An ultrathin sheet of MoReS6Ti in Cm (2L) was studied in rVV10, where its work function equals 5.64 eV.
BrInS2Sn in P21/m was studied in r2SCAN+rVV10 (remark: doubtful), where its hole mass (harmonic mean over directions) equals 1.575 m_e.
K5Li3O4 in P-43m was studied in DFT-r2SCAN, where its formation energy equals -1.13 eV per atom.
Neutral antisite cadmium on the zinc sublattice (Cd_Zn) (next to 4 S) in Cd2S3SeZn2 in P3m1 (32-atom supercell, referenced to the pure elements) was studied in r2SCAN+D4 (remark: doubtful: it includes the strain energy of another functional's geometry), where its formation energy equals 0.18 eV.
a Ge2HfO8Sn(100) slab in Imm2 (9.8 Å thick) was studied in DFT (LDA), where its ionization energy equals 7.43 eV.
Within DFT-HSE06, Al2MoN4W in P3m1 (remark: doubtful: it includes the strain energy of another functional's geometry) is found to have a formation energy of -0.69 eV per atom.
Within DFT-HSE06, the (11-20) surface of Hf4ZnInC2 in P-6m2 (8.2 Å film) is found to have a density of states within about 0.2 eV of the Fermi level of 0.494 states/eV per atom.
Within r2SCAN+D3(BJ), a sheet of ZrSnS2Te2 in Pm (5 layers) is found to have a mean distance to the nearest neighbour of 2.661 Å, a height between the outermost atoms of 29.15 Å and a mean spacing of the layers of 6.471 Å.